According to DFT-r2SCAN, Ga_Si in cubic Mn₂TaSi [#225] (1 in every 8 substituted) has a density of states N(E) averaged over approximately EF ± 0.4 eV of 0.614 states/eV per atom, an electron spin polarization in an energy window around EF of -92.66 %, a net magnetic moment of the simulation cell (spin only) of 9 μB and a largest local spin magnetic moment μ_spin of 0.820 μB.
At the vdW-DF3-opt1 level, orthorhombic Au₇Pd₅Ba [#44] shows a density of states N(E) averaged over approximately EF ± 0.4 eV of 0.509 states/eV per atom.
At the OFR2 level, monoclinic Ni₇PtGe₈ [#8] shows a density of states N(E) averaged over approximately EF ± 0.4 eV of 0.329 states/eV per atom.
According to AM05, neutral Cuᵢ in monoclinic MnScLi₂S₄ [#10] (32-site supercell) has a density of states N(E) averaged over approximately EF ± 0.4 eV of 0.223 states/eV per atom, an electron spin polarization in an energy window around EF of 83.68 %, a net magnetic moment of the simulation cell (spin only) of 16.97 μB and a largest local spin magnetic moment μ_spin of 3.916 μB.
According to DFT-HSE06, Pd_Cu (6-fold site) in hexagonal Cu₅Sc [#191] (Pd doping level: 3.33%) has a density of states N(E) averaged over approximately EF ± 0.4 eV of 0.401 states/eV per atom.
At the HSE12s level, tetragonal CuHf₄P [#124] shows a density of states N(E) averaged over approximately EF ± 0.4 eV of 0.679 states/eV per atom.
According to MS0, neutral Ge_Co (6-fold site) in cubic Co₇Zr₄Ge₆ [#229] (34-site supercell) has a density of states N(E) averaged over approximately EF ± 0.4 eV of 0.686 states/eV per atom.
According to SOGGA, tetragonal VK₂FCl₄ [#123] has a density of states N(E) averaged over approximately EF ± 0.4 eV of 0.418 states/eV per atom, an electron spin polarization in an energy window around EF of 100 % and a largest local spin magnetic moment μ_spin of 1.832 μB.
According to rMGGAC, Mo2C [Pbcn] has a density of states N(E) averaged over approximately EF ± 0.4 eV of 0.550 states/eV per atom.
At the HISS level, tetragonal AuPd₃La₂P₄ [#115] shows a density of states N(E) averaged over approximately EF ± 0.4 eV of 0.242 states/eV per atom.
According to DFT-PBEsol, Co_Pd in tetragonal PdPt₆Ru [#123] (1 in every 4 substituted) has a density of states N(E) averaged over approximately EF ± 0.4 eV of 1.416 states/eV per atom, an electron spin polarization in an energy window around EF of -4.35 % and a largest local spin magnetic moment μ_spin of 1.998 μB.
According to r2SCAN+SOC, Hf3GaN2 [P63/mmc] has a density of states N(E) averaged over approximately EF ± 0.4 eV of 0.346 states/eV per atom.